Simulation summary

formula, symmetry, system, experiment, theory, remark, largest on-site spin moment [Bohr magnetons]
Li4IrO4, I4/m, -, -, DFT-HSE06, not the ground state; doubtful, 1.540
Co2Ni, -, "film with its surfaces parallel to the (001) planes, film thickness ~10 Å, {100}-oriented with respect to the parent cubic axes, Ru in place of the outermost Co", -, DFT-r2SCAN, -, 1.959
delafossite LaCuO2, -, "vanadium replacing Cu, site fraction 1/8", -, PBEsol+SOC, "doubtful: differences from other cells or methods may come from unequal k-meshes, smearings or other settings", 1.789
GdSnO, P4/nmm, "neutral missing O atom, 24-atom supercell", -, HISS, -, 6.968
Na3Mn2SbO6, C2/m, -, -, DFT (LDA), -, 4.715
cubic perovskite caesium manganese chloride, -, -, -, MS-B86bl, -, 4.490
VCdI4, C2/m, -, -, HSE12s, -, 2.704
ordered W0.4Mo0.6Se2, -, "P replacing Se (site 2 of 5) in a sheet, site fraction 1/20", -, DFT-r2SCAN, doubtful: the result may have an error that comes from the set-up or the analysis, 0.263
Cu2ZrF8, I422, "(101)-oriented surface, slab thickness = 4.7 Å", -, r²SCAN+D3(BJ)-ATM, -, 0.775
BaMnP2Se8, P-3, -, -, DFT-HSE06, -, 3.840
NaAgCl6, P-1, "neutral Na self-interstitial, 32-atom supercell", -, rVV10, -, 0.177
NaFeO2 (sodium ferrite), Pc, -, "NaFeO2 (β, Pna21): ordered moment = 4.2 μB (for Fe, 290 K)", r²SCAN+rVV10, -, 3.682